Simulation summary

Q: What does r2SCAN+U give for rhombohedral W3UK2O12 (No. 166)?
A: The site moments (U) is 1.13 μB and the site moments (W) is 0.15 μB.

Q: What does r2SCAN meta-GGA give for orthorhombic AlPt2Pd5 (No. 55)?
A: The absorption of a small sphere in water (400 to 700 nm) is 15 μm²/μm³ and the absorption of a small sphere in water (700 to 1350 nm) is 3.0 μm²/μm³.

Task: estimate the r2SCAN meta-GGA result for ZrNi6Al (P4/mmm).
Answer: elastic constant (C11) 279 GPa, elastic constant (C12) 139 GPa, elastic constant (C13) 164 GPa, elastic constant (C33) 258 GPa, elastic constant (C44) 127 GPa and elastic constant (C66) 107 GPa

Task: estimate the r2SCAN+U+rVV10 result for K2PbMnBr6 (R-3).
Answer: largest spin moment within a sphere 4.55 μB

Q: What does r2SCAN+rVV10 give for Ba6Bi2P (P21/c)?
A: The mean Bader charge (Ba) is 0.96 e, the mean Bader charge (Bi) is -1.94 e and the mean Bader charge (P) is -1.89 e.

Task: estimate the r2SCAN meta-GGA result for tetragonal Ni6MnGe (No. 123).
Answer: reflectance (450 nm) 59 %, reflectance (550 nm) 65 %, reflectance (633 nm) 64 % and reflectance (650 nm) 64 %

Q: What does r2SCAN + spin-orbit coupling give for hexagonal Bi3InBa3 (No. 176)?
A: The valence spin splitting is 0.00 meV, the valence spin splitting coefficient α is 0.00 eV Å, the conduction spin splitting is 0.00 meV and the conduction spin splitting coefficient α is 0.00 eV Å.

Task: estimate the r2SCAN meta-GGA result for tetragonal Ga2CuNiLa (No. 129).
Answer: absorption of a small sphere in water (400 to 700 nm) 23 μm²/μm³ and absorption of a small sphere in water (700 to 1350 nm) 5.9 μm²/μm³

Task: estimate the r2SCAN meta-GGA result for tetragonal Ga2MgBa5 (No. 140).
Answer: field gradient Vzz (Mg) -1.18 ×10²¹ V/m², field gradient's asymmetry (Mg) 0.52, quadrupole coupling size (Mg) 5.69 MHz, highest NQR line (Mg) 1.63 MHz, field gradient Vzz (Ga) -5.57 ×10²¹ V/m² and field gradient's asymmetry (Ga) 0.12

Task: estimate the r2SCAN+rVV10 result for cubic thallium hexachloroplatinate (Tl2PtCl6) (No. 225).
Answer: bulk modulus 25 GPa

Q: What does r2SCAN meta-GGA give for tetragonal Sc4CO2N (No. 139)?
A: The electrons per atom (filled shells, Sc 3d) is 1.6, the band centre from the Fermi level (filled shells, Sc 3d) is -4.00 eV, the electrons per atom (filled shells, C 2p) is 3.5, the band centre from the Fermi level (filled shells, C 2p) is -2.63 eV, the electrons per atom (filled shells, O 2p) is 5.0 and the band centre from the Fermi level (filled shells, O 2p) is -6.60 eV.

Q: What does r2SCAN meta-GGA give for triclinic cadmium pyrophosphate (Cd2P2O7) (No. 2)?
A: The gap slope with pressure is 55.0 meV/GPa, the computed gap slope with log volume is -3.29 eV and the hydrostatic bulk modulus is 59.8 GPa.

Q: What does r2SCAN+U+rVV10 give for GaTiSnCl6 (C2)?
A: The site moments (Ti) is 0.83 μB.

Task: estimate the r2SCAN+U result for orthorhombic FeCo2NaF8 (No. 65).
Answer: electron mass (along b) 34 m_e and electron mass (along a) 48 m_e

Q: What does r2SCAN+rVV10 give for monoclinic PtCuRbSe3 (No. 11)?
A: The volume is 24.1 Å³ per atom.

Q: What does HSE06 hybrid DFT give for monoclinic PdBi2F8 (No. 12)?
A: The computed least direct gap is 3.83 eV.

Q: What does r2SCAN meta-GGA give for trigonal NiYIO6 (No. 149)?
A: The sizes of spin moments (with spin-orbit coupling, Ni) is 1.65 μB.

Q: What does r2SCAN meta-GGA give for Ca2ZnSi2 (C2/m)?
A: The bulk modulus is 56 GPa.

Q: What does r2SCAN meta-GGA give for orthorhombic ZrCuKS3 (No. 63)?
A: The electrons per atom (filled shells, K 3p) is 6.0, the band centre from the valence band top (filled shells, K 3p) is -14.02 eV, the electrons per atom (filled shells, Cu 3d) is 9.6, the band centre from the valence band top (filled shells, Cu 3d) is -2.43 eV, the electrons per atom (filled shells, Zr 4d) is 2.7 and the electrons per atom (filled shells, S 3p) is 4.9.

Q: What does r2SCAN meta-GGA give for tetragonal Pt5HfMg4 (No. 123)?
A: The mean Bader basin volume (Mg) is 5.2 Å³, the mean Bader basin volume (Hf) is 12.2 Å³ and the mean Bader basin volume (Pt) is 25.7 Å³.

Q: What does r2SCAN meta-GGA give for Co8Al (I4/mmm)?
A: The site moments (Al) is -0.09 μB.

Q: What does r2SCAN meta-GGA give for La3Ga5Al6 (Pmmn)?
A: The energy of formation is -0.52 eV per atom.

Q: What does r2SCAN+rVV10 shifted to the HSE06 gap give for monoclinic La2Cl5 (No. 11)?
A: The refractive index at long wavelengths is 2.15, the electronic permittivity is 4.63, the refractive index at 589 nm is 1.81, the birefringence at long wavelengths is 0.295, the birefringence at 589 nm is 0.385 and the onset of direct absorption at 1 per μm is 1.38 eV.

Q: What does r2SCAN meta-GGA give for orthorhombic FeWNb14 (No. 65)?
A: The mean Bader charge (Nb) is 0.12 e, the mean Bader charge (W) is -1.00 e and the mean Bader charge (Fe) is -0.67 e.

Task: estimate the r2SCAN+rVV10 result for AcTeI (Pmmn).
Answer: electron mass (along a) 0.43 m_e, electron mass (along c) 0.58 m_e and electron mass (along b) 1.5 m_e

Task: estimate the r2SCAN meta-GGA result for elpasolite YbKCs2F6.
Answer: electron density of states mass 23 m_e, effective density of conduction states at 300 K 2.8e+21 per cm³, distance to the next conduction band of its spin 4.05 eV, distance to the conduction bottom of the other spin 4.07 eV, hole density of states mass 41 m_e and effective density of valence states at 300 K 6.6e+21 per cm³

Q: What does r2SCAN+rVV10 give for orthorhombic Bi4CuNi2 (No. 63)?
A: The density is 10.6 g/cm³.

Q: What does r2SCAN meta-GGA give for Ni5B2P (I4/mcm)?
A: The field gradient Vzz (B) is -0.10 ×10²¹ V/m², the field gradient's asymmetry (B) is 0.00, the quadrupole coupling size (B) is 0.094 MHz, the highest NQR line (B) is 0.047 MHz, the field gradient Vzz (P) is 3.49 ×10²¹ V/m² and the field gradient's asymmetry (P) is 0.00.

Q: What does r2SCAN meta-GGA give for tetragonal InCu2Tb2 (No. 127)?
A: The mean Bader charge (Tb) is 1.44 e, the mean Bader charge (Cu) is -1.05 e and the mean Bader charge (In) is -0.76 e.

Q: What does r2SCAN meta-GGA give for orthorhombic Ga4RuCa (No. 51)?
A: The states at the Fermi level is 0.47 per eV per atom.

Task: estimate the r2SCAN+rVV10 result for monoclinic La4SiPS2 (No. 10).
Answer: unscreened plasma energy of free electrons 3.30 eV, lowest plasmon 11.87 eV, sunlight absorbed by an opaque piece 66 %, daylight through a 10 nm film 56 %, width of hyperbolic range 0.00 eV and mean interband ε2 from 800 to 2500 nm 4.8

Q: What does r2SCAN meta-GGA give for monoclinic Mo2MnMgN4 (No. 13)?
A: The elastic constant (C46) is -4.4 GPa.